DFT results

intermetallic LaPd12 [I4/mmm, No. 139] by r2SCAN meta-GGA => resistivity times mean free path along worst axis 15.2 ×10⁻¹⁶ Ω m²
iron sulfide Fe3S8 [R-3, No. 148] by r2SCAN meta-GGA => resistivity times mean free path along worst axis 162 ×10⁻¹⁶ Ω m², spin polarisation of current -100 %
intermetallic Pd3PtAu6 [P2_1/m, No. 11] by r2SCAN meta-GGA => resistivity times mean free path along worst axis 12.6 ×10⁻¹⁶ Ω m²
Sr2CaAu4Ga3 [P-4m2] by r2SCAN meta-GGA => resistivity times mean free path along worst axis 29.2 ×10⁻¹⁶ Ω m²
scandium bismuth telluride Sc5Bi4Te [I4/m, No. 87] by r2SCAN+rVV10 => resistivity times mean free path along worst axis 31.7 ×10⁻¹⁶ Ω m²
Tm3Os [Pnma] by r2SCAN meta-GGA => resistivity times mean free path along worst axis 35.9 ×10⁻¹⁶ Ω m²
intermetallic Zr2IrAl8 [P4/mmm, No. 123] by r2SCAN meta-GGA => resistivity times mean free path along worst axis 28.0 ×10⁻¹⁶ Ω m²
cobalt vanadium selenide CoVSe4 [Cm, No. 8] by r2SCAN+rVV10 => resistivity times mean free path along worst axis 153 ×10⁻¹⁶ Ω m²